First-principles data

Formula; Case; Method; Remark; ΔE_HOMO relative to the polar Pca2_1 film, aligned at the anions [eV]; CBM relative to the polar Pca21 film's CBM, anion-aligned [eV]
antipolar orthorhombic (Pbca) HfO2 with Ti on 6.25% of the cation sites; clamped to the polar phase's (111) plane at 0% biaxial strain, in its own lowest orientation, one quasi-random Hf30Ti2O64 cell; HSE06 on r2SCAN+rVV10 geometries; not checked against measurements; -0.11; -0.11
monoclinic (P21/c) Hf0.5Zr0.5O2 with Ca on 3.12% of the cation sites and compensating vacancies on 1.56% of the O sites; clamped to the polar phase's (111) plane at -1% biaxial strain, in its own lowest orientation, one quasi-random Zr16Hf15CaO63 cell; HSE06 on r2SCAN+rVV10 geometries; "not checked against measurements; the monoclinic phase is strongly distorted"; -0.05; 0.21
P42/nmc-phase HfO2 whose cation sites are 3.12% Mg and whose O sites are 1.56% vacant, the vacancies compensating the dopant; epitaxial constraint: polar phase (001), biaxial strain -3%, orientation of lowest energy for this phase, 1 SQS, Hf31MgO63; HSE06 on r2SCAN+rVV10 geometries; "not checked against measurements; the tetragonal cell is distorted, and is tetragonal only on average"; -0.09; 0.48
P21/c-HfO2; pinned to the (111) surface mesh of the polar phase at -1% biaxial strain, own lowest-energy film orientation; HSE06 on r2SCAN+rVV10 geometries; "not checked against measurements; the monoclinic phase is strongly distorted"; -0.13; 0.03